DFT results

Task: estimate the TASK result for an O vacancy near the interface of amorphous HfO2 on amorphous InGa3Zn2O8 (5.0 Å into the amorphous InGa3Zn2O8 from interface 1, at a site bonded to 2 Ga + 1 Zn) (remark: one site in one model; one charge is only metastable; includes a wider rearrangement of the stack; a lower structure may be missing; the same calculation in HSE06 missed its lab check).
Answer: thermodynamic transition level ε(+2/+1) relative to the valence band maximum of amorphous InGa₃Zn₂O₈ 4.01 eV

Q: What does r2SCAN give for an Cu atom inserted into amorphous As₂Se₃ (0 charge state, average over supercells) (remark: a learned potential made the glass; the guest binds to a flaw of the glass in some cells)?
A: The Bader charge of Cu in the initial state of the migration is 0.45 e, the net spin moment at the initial site of the migration path is 1 μ_B, the d_NN(Cu) in the initial state of migration is 2.38 Å and the strain energy of the amorphous host at the initial state of the hop is 1.09 eV.

Task: estimate the PBEsol result for hexagonal La₇Rh₃ (space group No. 186) (r2SCAN-optimized geometry).
Answer: a-axis ρ₀λ figure of merit in the constant-mean-free-path approximation 34.6 ×10⁻¹⁶ Ω m², ρλ along the c axis at constant λ 21.5 ×10⁻¹⁶ Ω m² and product of bulk resistivity and electron mean free path ρ_0λ (constant λ, conductivity averaged over directions) 28.8 ×10⁻¹⁶ Ω m²

Task: estimate the r²SCAN (VASP) result for Mg on Ga's site at the intrinsic stacking fault on (111) in cubic gallium arsenide (space group No. 216) (-1 charge state, referenced to the corresponding bulk site on the energetically favored side of the polar fault) (remark: not checked against measurements; uncertain by about 0.005 eV from the potential step across the fault).
Answer: relative energy of the site with local hexagonal stacking 0.4 Å from the fault midplane on the cation-face side -0.042 eV, site energy at 2.9 Å from the fault center toward the anion face (hexagonal stacking) -0.027 eV, segregation energy in a cubic-stacked layer 3.7 Å from the fault centre towards the cation face -0.013 eV and segregation energy in a cubic-stacked layer 10.2 Å from the fault centre towards the cation face 0.001 eV

Q: What does r2SCAN give for an O atom (bonded to 1 In, 1 Ga and 1 Zn; 3.53 Å from the defect) at interstitial H (charge +1; as a hydroxyl; nearest metals Zn at 2.4 Å, Zn at 2.5 Å, In at 2.6 Å, Ga at 2.9 Å and In at 3.0 Å) in a-InGaZnO₄ (cooling rate 3 K/ps) (remark: not checked against measurements; a learned potential made the glass; includes a lasting rearrangement of the glass; without the cell's charged background, about 0.2 eV higher per unit of positive charge; with the core hole its sign may differ)?
A: The initial-state chemical shift of the O 1s binding energy from its mean in the defect-free film is -0.12 eV and the initial-state ΔBE(O 1s) vs. the same atom without the defect is 0.17 eV.

Q: What does HSE06 on r²SCAN geometries give for an O atom (neighbours Zn at 2.02 Å (which has 4 O), In at 2.15 Å (5 O), In at 2.17 Å (5 O), In at 2.22 Å (6 O); H at 2.26 Å; 2.26 Å from the defect) at interstitial H (charge -1; as H on metal; nearest metals In at 1.7 Å, In at 2.2 Å, Zn at 2.3 Å, Zn at 3.4 Å and In at 3.5 Å) in amorphous multicomponent oxide with In, Ga and Zn cations in a mole ratio of 10:1:1 (remark: such values missed their lab check; a learned potential made the glass; usually not the lowest form at this charge; includes a lasting rearrangement of the glass)?
A: The ¹⁷O quadrupole coupling constant (C_Q) is -2.66 MHz and the quadrupole asymmetry parameter η is 0.09.

Task: estimate the ωB97M-V//ωB97X-D3(BJ) result for the gas-phase dissociative ionization e⁻ + GeCl2(NCMe) → GeCl2 + MeCN⁺ + 2 e⁻ (NCMe: acetonitrile) (remark: not checked against measurements).
Answer: thermodynamic threshold (T = 0 K) 12.34 eV

Q: What does transition-state theory on ωB97M(2)//PBE0-D3(BJ) give for the gas-phase reaction Pb(OiPr)2 → PbH(OiPr) + Me2CO (remark: not checked against measurements; the saddle lies below the separated products)?
A: The log10 of the high-pressure-limit unimolecular rate constant k∞ in s⁻¹ at 200 °C is 1.4, the log10 of the high-pressure-limit unimolecular rate constant k∞ in s⁻¹ at 300 °C is 3.5 and the log10 of the high-pressure-limit unimolecular rate constant k∞ in s⁻¹ at 400 °C is 5.0.

Q: What does ωB97M-V//ωB97X-D3(BJ) give for the fragmentation of gaseous HfS₂⁺ to HfS⁺ and a neutral S atom (remark: not checked against measurements)?
A: The ΔE of dissociation at 0 K is 3.96 eV.

Q: What does PBE0-D3(BJ)/SMD//B3LYP-D4 give for the oxidation of the Si–H bond in the SiGeSn cluster model Si(SiH₃)(SnH₃)(OH)–H by H₂O₂ in aqueous solution (3 extra explicit waters, c(etchant) = 1 mol/L, oxidation in one step) (remark: this method missed its lab check; the change with temperature is unreliable; B3LYP-D4 and ωB97M-V disagree, so the saddle may be misplaced; a lower path may exist)?
A: The log10(k_Eyring/s⁻¹) per bond at 80 °C with 1 mol/L etchant is -6.9.

Task: estimate the PBEsol on r²SCAN+rVV10 geometries result for a free-standing (001) film of 6 cation layers cut from polar orthorhombic (Pca21) HfO2 (polar axis c, 1×2 cell, with 2 × (OH⁻ added on the positive face and H⁺ added on the negative face), doped with 1 N for O and 1 F for O per 52 Å² cell, dopants in the middle layers) (remark: not checked against measurements; sensitive to the arrangement of H; its sign can depend on which middle layer the dopants took).
Answer: doping-induced change in the vacuum level difference (positive polar surface minus negative polar surface) -0.25 eV

Q: What does vdW-DF2 give for 2,2,6,6-tetramethyl-3,5-heptanedione (enol) adsorbed on Ru(0001), with a full layer of H in fcc hollows (coverage 0.63 per nm², intact) (remark: not checked against measurements)?
A: The energy of adsorption, negative when adsorption is favorable is -0.65 eV.

Q: What does CCSD(T)//ωB97X-D3(BJ) give for the gas-phase dissociative electron attachment e⁻ + InMe(OH) → In(OH)⁻ + CH3 (remark: not checked against measurements)?
A: The thermodynamic threshold (T = 0 K) is 0.51 eV.

Q: What does a collision-limit estimate on ωB97M(2)//PBE0-D3(BJ) give for the gas-phase reaction CoCp(CO)(NCMe) → CoCp(NCMe) + CO (NCMe: acetonitrile) (remark: not checked against measurements; far from the other functionals; a ground state's spin is unsure)?
A: The upper-limit estimate of log10(k_∞ / s⁻¹) at T = 200 °C is -9.7, the upper-limit estimate of log10(k_∞ / s⁻¹) at T = 300 °C is -4.8 and the upper-limit estimate of log10(k_∞ / s⁻¹) at T = 400 °C is -1.4.

Task: estimate the B2GP-PLYP-D3(BJ)//ωB97X-D3(BJ) result for the gas-phase dissociation BMe2F → BMe2 + F (remark: not checked against measurements).
Answer: bond dissociation energy D_0 7.25 eV

Q: What does r²SCAN+rVV10//rev-vdW-DF2 give for CH₃N(CH₂)CH₃ on Al-terminated γ-TiAl(110) (remark: the same calculation in rev-vdW-DF2 missed its lab check; the slab's lower magnetic state isn't used)?
A: The formation energy w.r.t. CH₄(g) + NH₃(g) + H₂(g) is 2.49 eV.

Q: What does r²SCAN+rVV10 give for Co_2 cluster on monolayer WSe₂ (most favorable lying-down configuration) (remark: an atom lies within the surface; the flat form isn't level)?
A: The smallest Co-Co separation within the cluster is 2.39 Å, the shortest interatomic distance to W in the surface is 2.23 Å, the total Bader charge of the cluster is 0.28 e, the net Hirshfeld spin moment of the cluster is 2.0 μ_B and the adhesion energy from a single-point free-cluster reference at the supported geometry (positive if bound) is 2.49 eV.

Task: estimate the HSE06 result for Al-on-In substitutional defect near the amorphous Al₂O₃/amorphous In₃GaZn₂O₈ heterointerface (within non-crystalline In₃GaZn₂O₈, 2.3 Å from interface no. 1) (remark: one site in one model; a metastable level; this method missed its lab check).
Answer: thermodynamic transition level ε(+2/+1) relative to the valence band maximum of amorphous In₃GaZn₂O₈ 1.16 eV

Task: estimate the r²SCAN+rVV10 result for Ge(100)-(2×1) with one SH and one H on each dimer (SH all on the same side of the row) and adsorbed HfCl₄ (not dissociated, surface concentration 0.78E14 cm-2).
Answer: E_def(surface) 0.19 eV, adsorbate contribution to the deformation energy 0.53 eV, interaction energy between the deformed adsorbate and the deformed surface -1.64 eV, nonlocal dispersion contribution to the adsorption energy -0.42 eV, change in zero-point vibrational energy on adsorption 0.01 eV and highest harmonic vibrational frequency of the adsorbate 370 cm^-1

Task: estimate the scalar-relativistic ωB97M-V result for an isolated neutral Fe–Ir atom pair (lowest-lying state found, unrestricted orbitals) (remark: unlike r2SCAN's).
Answer: twice the total spin projection (2S_z) at 1.5 Å 1 and twice the total spin projection (2S_z) at 1.6 Å 3

Q: What does HSE06 give for P on Si's site in HfSiO4 (space group I41/amd) (net spin 1 μB at charge -4 and 0 μB at charge -5) (remark: it has rearranged away from the named sites; one charge is never the lowest (negative U); an unsure charge correction; such energies were too low in their lab check)?
A: The vertical photoionisation energy for electron release from charge state -5 is 2.64 eV and the vertical emission energy for radiative hole capture at charge state -5 is 4.60 eV.

Task: estimate the LDA result for In- and Nb-codoped o-ZrO₂ (Pca2₁), In at 3.12% and Nb at 3.12% of the cation sublattice (zero stress, one Zr₃₀InNbO₆₄ special quasirandom structure (SQS)) (remark: not checked against measurements).
Answer: lattice parameter a 5.213 Å, unit-cell dimension along the b axis 5.013 Å and c-axis lattice parameter 5.030 Å

Task: estimate the PBEsol result for the band of the free N-H stretch of weakly hydrogen-bonded NH2 bonded to Hf and Si (one mode per cell) at the reacting site after the step N-H* + Hf(NEtMe)4 → N-Hf(NEtMe)3* + HNEtMe on low-cristobalite SiO₂(101) (NH₂ coverage: 4.9 nm⁻²) (supercell cross-section 1.6 nm²) (remark: one of several forms of this termination; the product may have lower forms).
Answer: average length of the stretching bonds 1.032 Å

Task: estimate the rev-vdW-DF2 result for Ti(cyclo[CCHCHCHCHCH])(C6H6) adsorbed on Si-terminated C54-TiSi2(111) precovered with 15.4 Si per nm² (1.82 nm² cell) (remark: this method missed its lab check on clean surfaces; the surface itself rearranges; the layer rearranges into a lower form than its reference; the layer is metastable; it binds differently on the clean surface).
Answer: ΔE_ads relative to the clean surface (positive = weaker adsorption) -0.95 eV

Task: estimate the HSE06 on r²SCAN+rVV10 geometries result for the anatase modification of TiO₂ ((101)-oriented film under -1% biaxial strain, space group C2/m) (remark: not checked against measurements).
Answer: calculated E_gap 3.69 eV

Task: estimate the RPBE//r²SCAN+rVV10 result for the reaction SiCl2(g) → SiCl2* (addition to dangling bonds; the Si atom bridges the two sites) at an atom of a step's edge and the lower terrace's nearest (bare Si and bare C) on otherwise H-covered 4H-SiC(000-1) with bilayer steps (2.62 nm² cell) (remark: not checked against measurements; one of the step's bonds has already formed).
Answer: binding energy before reaction (negative if bound) -0.73 eV

Q: What does r2SCAN give for Ti migration by the vacancy mechanism in Cu (space group Fm-3m) (path: the lowest for long-range travel, on Cu's site, paired with a vacancy of Cu)?
A: The migration barrier is 0.72 eV.

Q: What does PBEsol give for Ga-doped wurtzite AlN with Ga on 66.7% of cation sites (zero stress, one Ga₃₂Al₁₆N₄₈ special quasirandom structure (SQS)) (remark: the same calculation in r2SCAN+rVV10 missed its lab check)?
A: The thickness-mode electromechanical coupling coefficient kt² is 2.5 %.

Task: estimate the harmonic transition-state theory on optB88-vdW//rev-vdW-DF2 result for the reaction P2* → 2 P* on Si-terminated TaSi₂(101̄2) (remark: the same calculation in rev-vdW-DF2 missed its lab check on barriers; the surface itself rearranges).
Answer: log10 of the forward rate coefficient in s⁻¹ at 200 °C 6.8, log10 of the forward rate coefficient in s⁻¹ at 300 °C 7.9 and log10 of the forward rate coefficient in s⁻¹ at 400 °C 8.6

Task: estimate the ωB97M-V//ωB97X-D3(BJ) result for the gas-phase dissociative ionization e⁻ + YMe2(OH) → YMe2⁺ + OH + 2 e⁻ (remark: not checked against measurements).
Answer: thermodynamic threshold (T = 0 K) 11.18 eV

Q: What does transition-state theory on ωB97M-V//PBE0-D3(BJ) give for the gas-phase reaction TaMe5 + NH3 → TaMe4(NH2) + CH4 (remark: not checked against measurements; the barrier from the reactants' complex may be much higher)?
A: The log10 of the rate per molecule in s⁻¹ at a co-reactant partial pressure of 100 Pa and 200 °C is -2.3, the log10 of the rate per molecule in s⁻¹ at a co-reactant partial pressure of 100 Pa and 300 °C is -1.4 and the log10 of the rate per molecule in s⁻¹ at a co-reactant partial pressure of 100 Pa and 400 °C is -0.8.

Task: estimate the HSE06 (partly with r²SCAN force constants) + T-matrix and Boltzmann transport result for a N substitutional on As (N_As) in c-boron arsenide (q = -1, spin 1/2, with off-center relaxation of N, defects at 1×10²⁶ m⁻³, phonon-electron scattering omitted) (remark: the same calculation in r2SCAN missed its lab check on dopants that give free carriers; leaves out scattering by the defect's spin or reorientation; from a small supercell, whose images affect the defect strongly).
Answer: κ_L reduction at room temperature 91 % and added lattice thermal resistivity Δ(1/κ_L) at room temperature 6.1 m K/kW